{"formula": "antifluorite Li2Se", "sg": "Fm-3m", "case": "(110) surface, 12.8 Å film", "xc": "RPBE", "ionization energy [eV]": 4.97}
{"formula": "monoclinic Ag2InSn", "sg": "No. 11", "case": "(010) surface, film thickness 4.9 Å", "xc": "PBEsol", "surface energy [J/m2]": 0.62}
{"formula": "orthorhombic Ti2Ni2GeSi", "sg": "No. 31", "case": "(100) surface, film thickness 3.7 Å", "xc": "PBE", "work function [eV]": 4.38}
{"formula": "monoclinic WMoTe4", "sg": "No. 6", "case": "substitutional Sb on the Te site (site 4 of 8), 1 in every 16 substituted", "xc": "PBE+D3(BJ)", "lattice constant a [Å]": 6.304, "lattice constant b [Å]": 3.469, "lattice constant c [Å]": 13.19, "mean distance from the doped site to its 3 nearest neighbours [Å]": 2.751, "change in volume per atom [%]": -1.181}
{"formula": "β-Sn-type InSb", "case": "(100) surface, film thickness 14.5 Å", "xc": "PBEsol", "surface energy [J/m2]": 0.41}
{"formula": "orthorhombic Sn2SiGe3", "sg": "No. 36", "xc": "GFN1-xTB (tight binding)", "bulk modulus [GPa]": 71}
{"formula": "tetragonal TiVO4", "sg": "No. 113", "xc": "PET-OMat-S (machine-learned potential)", "remark": "without LO-TO splitting", "top optical phonon [cm-1]": 756}
{"formula": "monoclinic WMoSi4", "sg": "No. 12", "case": "(100) surface, film thickness 7.8 Å", "xc": "PBEsol", "work function [eV]": 4.51}
{"formula": "Pt", "case": "(111) film, about 14 Å thick, with gold in place of the outermost platinum", "xc": "PBEsol", "mean distance to the nearest neighbour [Å]": 2.766, "height between the outermost atoms [Å]": 11.61, "distance from a replaced site to the nearest atom of the rest of the film [Å]": 2.882}
{"formula": "tetragonal YTi2Ga4", "sg": "No. 139", "xc": "PBEsol", "density of states within about 0.4 eV of the Fermi level [states/eV per atom]": 0.807}
{"formula": "monoclinic YCl3", "sg": "No. 12", "case": "sheet, number of layers: 1", "xc": "LDA", "electron affinity [eV]": 3.69}
{"formula": "monoclinic AlCu", "sg": "No. 12", "case": "(100) surface, film thickness 8.6 Å", "xc": "PET-OMat-S (machine-learned potential)", "surface energy [J/m2]": 0.77}